Q: What does r2SCAN+U give for NiGa2O4 (Imma)?
A: The calculated density is 6.16 g/cm3 and the E_compound − E_competing phases is 6 meV/atom.

Q: What does r2SCAN+rVV10 give for SmHgW₂O₈ (P2₁/c)?
A: The calculated density is 7.47 g/cm3 and the E_compound − E_competing phases is 32 meV/atom.

Q: What does r2SCAN give for Pd2TiO6 (C2/m)?
A: The calculated density is 5.81 g/cm3, the E_compound − E_competing phases is 21 meV/atom and the cohesive energy is 4.71 eV atom⁻¹.

Q: What does r2SCAN+rVV10 give for rubidium cyanamide (Immm)?
A: The calculated density is 2.96 g/cm3, the E_compound − E_competing phases is 31 meV/atom and the cohesive energy is 4.37 eV atom⁻¹.

Task: estimate the r2SCAN result for WMoAl2B2 (Amm2).
Answer: calculated density 8.52 g/cm3, E_compound − E_competing phases -3 meV/atom, cohesive energy 5.93 eV atom⁻¹ and D(E_F) 0.20 per eV per atom

Q: What does r2SCAN+rVV10 give for tolbachite (copper dichloride)?
A: The calculated density is 3.51 g/cm3, the E_compound − E_competing phases is -157 meV/atom and the cohesive energy is 3.06 eV atom⁻¹.
In experiments on it, the density is 3.4 g/cm³ (monoclinic, 298 K) and the cohesive energy is 2.85 eV per atom (heats of formation).

Q: What does r2SCAN give for Mg₃Al₃N₅ (R3m)?
A: The calculated density is 3.02 g/cm3, the E_compound − E_competing phases is 70 meV/atom and the cohesive energy is 4.86 eV atom⁻¹.
When Mg3Al3N5 (hexagonal) is measured, the density is 3.05 g/cm³.

Q: What does r2SCAN give for La2Dy3Ge4 (P21/c)?
A: The calculated density is 7.54 g/cm3, the E_compound − E_competing phases is -23 meV/atom and the D(E_F) is 0.49 per eV per atom.

Q: What does r2SCAN+rVV10 give for Cs₂Cd₂Te₃ (P2₁2₁2₁)?
A: The calculated density is 5.04 g/cm3 and the cohesive energy is 2.56 eV atom⁻¹.

Q: What does r2SCAN+rVV10 give for Ag6Mg7Al4Se16 (I-43m)?
A: The calculated density is 4.47 g/cm3 and the cohesive energy is 3.63 eV atom⁻¹.

Task: estimate the r2SCAN result for AuCu3-type YIn3 (Pm-3m).
Answer: calculated density 7.33 g/cm3, E_compound − E_competing phases -96 meV/atom, cohesive energy 3.36 eV atom⁻¹ and D(E_F) 0.49 per eV per atom

Q: What does r2SCAN give for strontium tungsten oxide (I4₁/amd)?
A: The calculated density is 5.49 g/cm3, the E_compound − E_competing phases is 49 meV/atom and the cohesive energy is 6.36 eV atom⁻¹.
When SrWO4 (tetragonal, I41/a) is measured, the density is 6.372 g/cm³ (X-ray).

Q: What does r2SCAN give for Ag₆Al₇O₁₂ (P3̄1m)?
A: The calculated density is 6.27 g/cm3, the cohesive energy is 5.35 eV atom⁻¹ and the D(E_F) is 0.054 per eV per atom.

Q: What does r2SCAN give for Be₅CO₅ (Cm)?
A: The calculated density is 2.99 g/cm3, the E_compound − E_competing phases is 237 meV/atom and the cohesive energy is 6.18 eV atom⁻¹.

Task: estimate the r2SCAN result for M-diniobium pentoxide.
Answer: calculated density 4.44 g/cm3, E_compound − E_competing phases 16 meV/atom and cohesive energy 6.74 eV atom⁻¹
Experiment gives it a density of 4.4 g/cm³ (M, X-ray density). Experiment gives Nb2O5 (phase not stated) a cohesive energy of 6.85 eV per atom (atomization enthalpy at 298 K, from measured heats, thermochemical cycle).

Q: What does r2SCAN+U give for PdWO₄ (Pnma)?
A: The calculated density is 5.58 g/cm3.

Q: What does r2SCAN give for Mo2CH (P-3m1)?
A: The calculated density is 8.79 g/cm3, the E_compound − E_competing phases is 201 meV/atom, the cohesive energy is 5.26 eV atom⁻¹ and the D(E_F) is 0.55 per eV per atom.

Q: What does rev-vdW-DF2 give for CaPb₂BiAuS₅ (Cm)?
A: The calculated density is 6.69 g/cm3 and the E_compound − E_competing phases is 47 meV/atom.

Q: What does r2SCAN give for La₂BiOF (I4̄m2)?
A: The calculated density is 7.67 g/cm3, the E_compound − E_competing phases is 67 meV/atom and the cohesive energy is 5.73 eV atom⁻¹.

Q: What does r2SCAN give for fcc metallic silver?
A: The calculated density is 10.36 g/cm3, the cohesive energy is 2.87 eV atom⁻¹ and the D(E_F) is 0.259 per eV per atom.
Experimentally, it has a density of 10520 kg/m³ (approximate) and a cohesive energy of 284.9 kJ/mol, or 2.953 eV per atom (heat of sublimation).

Q: What does r2SCAN give for CsAu3In6 (P-3m1)?
A: The calculated density is 8.36 g/cm3, the cohesive energy is 2.84 eV atom⁻¹ and the D(E_F) is 0.282 per eV per atom.

Q: What does r2SCAN give for LiBa₂Mg₂Ga₅N₈ (P2/m)?
A: The calculated density is 5.61 g/cm3, the E_compound − E_competing phases is 21 meV/atom and the cohesive energy is 4.14 eV atom⁻¹.

Task: estimate the r2SCAN result for Ti₃InN (Pm3̄m).
Answer: calculated density 6.13 g/cm3, E_compound − E_competing phases 28 meV/atom, cohesive energy 5.22 eV atom⁻¹ and D(E_F) 0.43 per eV per atom
Experiment gives it a density of 6.15 g/cm³ (cubic, X-ray density).

Q: What does r2SCAN+U give for chromium(III) tantalate (P2/m)?
A: The calculated density is 7.27 g/cm3 and the E_compound − E_competing phases is 64 meV/atom.